{"compound": "Ru(0001) with a quarter monolayer of atomic oxygen adsorbed at hcp hollows in a (2×2) arrangement", "system": "F atom (bonded to C; one of 6 alike) of intact adsorbed hexafluorobutadiene, coverage 0.99 per nm²", "method": "r2SCAN on r2SCAN+rVV10 geometries", "remark": "at best metastable, as a reacted form is lower; a bond of the surface opens", "ground-state Bader charge of F [e]": -0.67, "atoms-in-molecules (AIM) charge on F with the core vacancy present and its charge counted [e]": 0.02, "increase in the adsorbate's Bader electron population with the core hole (an overestimate of the charge transfer)": 0.63, "highest minus lowest initial-state F 1s core-level shift (CLS) among like atoms [eV]": 0.59}
{"compound": "bare Si(100), with buckled dimers (p(2×2))", "system": "F atom (in F3S; bonded to S; F-S 1.75 Å; one of 2 alike) of reacted SF6 (split into F3S (on Si) and 3 × F (on Si)), coverage 0.85 per nm²", "method": "r2SCAN on r2SCAN+rVV10 geometries", "remark": "other products may be lower", "ground-state Bader charge of F [e]": -0.67, "atoms-in-molecules (AIM) charge on F with the core vacancy present and its charge counted [e]": 0.01, "increase in the adsorbate's Bader electron population with the core hole (an overestimate of the charge transfer)": 0.24, "highest minus lowest initial-state F 1s core-level shift (CLS) among like atoms [eV]": 0.16}
{"compound": "OH-terminated m-HfO2(-111) (terminal OH: 2.3 nm⁻², bridging OH: 2.3 nm⁻²)", "system": "F atom (in C2F3O2; bonded to C; one of 3 alike) of the adsorbed product of the step OH* + CF3COOH → O2CCF3* + H2O, coverage 0.76 per nm²", "method": "r2SCAN on r2SCAN+rVV10 geometries", "remark": "the product may have lower forms", "ground-state Bader charge of F [e]": -0.67, "atoms-in-molecules (AIM) charge on F with the core vacancy present and its charge counted [e]": 0.07, "increase in the adsorbate's Bader electron population with the core hole (an overestimate of the charge transfer)": 0.11}
{"compound": "alpha-quartz SiO2", "space_group": "P3221", "system": "F on O's site next to Mg on Si's site, charge -1, atom: F with 1 Si at 1.61 Å and 1 Mg at 2.04 Å, part of the defect", "method": "DFT (r2SCAN)", "ground-state Bader charge of F [e]": -0.86}